Crystal & Space group & Functional & Result \\
\hline
La2Rh3Ir2B4 & Fmmm & r²SCAN & CIE 1976 lightness 74; redness (a*) 3; b* 5; chroma C* 6 \\
TlCu2SnCl8 & P-1 & r²SCAN+U+rVV10 & net magnetization 0.00 Bohr magnetons per atom \\
CsVHP3O10 & C2/c & r²SCAN+U & molecular-field ordering temperature 2.1 K; Curie–Weiss temperature -2.6 K; spin wave (SW) bandwidth WSW 0.60 meV; fastest spin-wave speed 0.40 km s⁻¹; minimum spin-wave velocity 0.05 km s⁻¹ \\
Rb3Ag2MgBr9 & P-3m1 & r²SCAN+rVV10 & mean atomic volume 30.2 Å³ per atom \\